Calculated properties

Formula  System  Functional  Remark  Result
m-ZrO₂(-111) surface hydroxylated with 4.5 bridge-bonded OH per nm²  reaction O-H* + O-Hf(C5H5)(NMe2)2* → (O)2Hf(C5H5)(NMe2)* + HNMe2 (later ligand exchange; following O-H* + HfCp(NMe2)3 → O-Hf(C5H5)(NMe2)2* + HNMe2; the grafted Hf is bonded to two O of the surface), 1.33 nm² surface cell  r2SCAN+rVV10  -  ZPE correction to Ea -0.08 eV; ΔZPE of reaction (to separated products) -0.01 eV
substitutional tungsten (W_Ga) with additional hydrogen near the a-Al₂O₃/a-InGaZnO₄ heterointerface  0.5 Å from interface 1 on the amorphous InGaZnO₄ side  TASK  one site in one model; the glass itself may hold the carrier; the passivant doesn't stay bonded at the defect; includes a wider rearrangement of the stack; the same calculation in HSE06 missed its lab check  ε(+4/+2) − E_VBM, a-InGaZnO₄ 1.99 eV
the gas-phase dissociation Ag(PMe3)⁺ → Ag⁺ + PMe3  -  ωB97M-V//ωB97X-D3(BJ)  not checked against measurements; unsure, as CCSD(T) disagrees  dissociation energy at 0 K 2.74 eV
hydroxylated bixbyite Y₂O₃(111) with 3.1 bridging OH/nm²  reaction O-H* + HfCl4 → O-HfCl3* + HCl (first ligand exchange), 1.94 nm² surface cell  transition-state theory on RPBE//r2SCAN+rVV10  r2SCAN+rVV10 missed its lab check on barriers; a barrierless path may exist; a lower path may exist; the products lie above the transition state; the saddle may be that of another motion  log10 of the rate constant in s⁻¹ from the adsorbed state at 100 °C -3.0; log10 of the rate constant in s⁻¹ from the adsorbed state at 200 °C 0.6; log10 of the rate constant in s⁻¹ from the adsorbed state at 300 °C 2.9; log10 of the rate constant in s⁻¹ from the adsorbed state at 400 °C 4.5